Simulation summary

Task: estimate the r²SCAN result for Li1 Mn4 Na1 O8 [Pmmn].
Answer: magnetic moment 1.0 μ_B/atom

Q: What does PBE give for a freestanding sheet of I1 Tl1?
A: The E_vac − E_VBM is 5.3 eV.

Task: estimate the r²SCAN result for NiAs-type TiS (remark: doubtful: it includes the strain energy of another functional's geometry).
Answer: ΔE (vs. R-3m phase) -75.54 meV per atom

Task: estimate the PBE result for C8 Si5 Zr3 [P3m1].
Answer: E_form 0.0 eV atom⁻¹